DFT results

formula, theory, result
Co(0001)–TiN(001) (rock salt structure) interface, r2SCAN+rVV10, interface separation energy 2.66 J/m2; work of adhesion Wad (at most 2γ_metal) 2.66 J/m2; contact angle 87.6 degrees; interfacial distance 2.11 Å
BaF2(110) deposited on CuBSe2(110), r2SCAN+rVV10 with HSE06 band edges, VBM of BaF2 relative to CuBSe2 -2.90 eV; CBM of BaF2 relative to CuBSe2 3.59 eV